First-principles data

Crystal & Case & Functional & Remark & Quadrupole coupling C_Q of ⁶⁷Zn [MHz] & Field-gradient asymmetry η \\
\hline
amorphous InGaZnO4 (cooled at 270 K/ps) & Zn atom (with a share of the trapped electrons; neighbours O at 2.02, 2.05 and 2.08 Å; nearest metal Ga at 2.53 Å; 1.82 Å from the defect) at an O vacancy (charge 0; the missing O was bonded to 1 In, 1 Ga and 2 Zn; nearest metals Ga at 1.5 Å, Zn at 1.8 Å, In at 2.3 Å, Zn at 2.6 Å and Ga at 3.4 Å) & LAK on r2SCAN geometries & such values missed their lab check; a learned potential made the glass; the structure isn't a minimum in HSE06; includes a lasting rearrangement of the glass; the sign means little, as η is near 1 & -12.8 & 0.92 \\